First-principles data

Formula  Symmetry  System  Functional  Remark  Result
ordered Sr₅.₅Ca₀.₅Si₂Se₅  P2₁/m  -  r²SCAN  -  calculated density 4.08 g/cm³; energy above the convex hull of competing phases 41 meV atom⁻¹; cohesive energy (E_coh) 4.42 eV atom⁻¹
BiSr₂LiSe  P4/nmm  -  r²SCAN  -  volume 30 Å^3/atom
ZrPb₂O₄  P4₂/mbc  -  r²SCAN  -  calculated density 7.39 g/cm³; energy above the convex hull of competing phases 25 meV atom⁻¹; cohesive energy (E_coh) 5.53 eV atom⁻¹
Cu3(BO3)2  I-4  (110) surface  r2SCAN+U+rVV10  -  specific surface energy 1.6 J m⁻²
ordered ZnSn₀.₅Ge₀.₅N₂  Pmn2₁  -  r²SCAN  -  net spin moment 0.0 μB/atom
Hf₅Si₄  P4₁2₁2  (111) surface  r²SCAN  -  specific surface energy 2.2 J m⁻²
ordered K₀.₂₅Na₀.₇₅GaTe₂  P2₁  (111̄) surface, against: water  band alignment in G0W0 (on r2SCAN's bands)  from the mean of two faces 1.2 eV apart; about 0.3 eV less on a face of like energy  G₀W₀ band-edge margin for HER at pH 7 0.65 eV; lesser of the hydrogen and oxygen evolution margins in neutral water from single-shot GW 0.65 eV
IrLaO₄  P2₁/c  -  r²SCAN  -  formation energy per atom -2.1 eV atom⁻¹